DFT results

| Formula | Symmetry | System | Theory | Remark | Result |
|---|---|---|---|---|---|
| BaSbTl(11-20) surface | P63mc, #186 | 9.7 Å film | DFT-HSE06 | - | E_surf 0.41 J/m2 |
| CuNiSn4 | P4/mmm, #123 | Al_Sn, 1 in 16 | DFT-PBEsol | - | electronic density of states near the Fermi level (within about 0.4 eV) 0.390 states/eV per atom |
| MgAgP | F-43m | neutral Mg vacancy, 24-atom cell | DFT-r2SCAN | - | average outward displacement of the defect's nearest neighbors 0.033 Å; maximum host-atom displacement 0.160 Å |
| CdCu2S2Se2Si | C2, #5 | Bi_Cd, 1 in 4 | DFT-r2SCAN | - | a 11.69 Å; unit cell dimension b 5.647 Å; unit cell dimension c 5.716 Å; average nearest-neighbor distance at the 4-coordinate dopant site 2.819 Å; volume change per atom 1.425 % |
| CuHf3(1 1 0) surface | P4/mmm, #123 | 11.0 Å film | DFT-HSE06 | - | vacuum work function 3.95 eV |
| W2MoTe6 | P-6m2 | Cr substituting for Mo, 1 in 4 | DFT-r2SCAN | doubtful: it includes the strain energy of another functional's geometry | substitutional energy 1.09 eV |
| Hf2O8TiZr | I-4, #82 | - | DFT-r2SCAN | - | ΔEf -3.64 eV/atom |
| LiPSr | P63/mmc, #194 | - | DFT-r2SCAN | - | calculated lowest direct band-gap energy E_dir 1.868 eV |
| PdZn5(0 1 0) surface | Cmmm, #65 | 11.5 Å film | DFT-r2SCAN | - | calculated bandgap 0.00 eV |
| TaAlB | Cmcm | (100) surface, 9.9 Å film | r2SCAN+SOC | doubtful: it includes the strain energy of another functional's geometry | E_surf 3.03 J/m2 |
| IrO5Ti2 | C2/m, #12 | v_Ti (q = 0) (site 1 of 2), 48-atom cell, from the pure elements | DFT-r2SCAN | - | ΔEf 3.66 eV |
| AgTeF6 | Fm-3m | (001) surface, 8.6 Å film | r2SCAN+SOC | - | calculated bandgap 0.00 eV |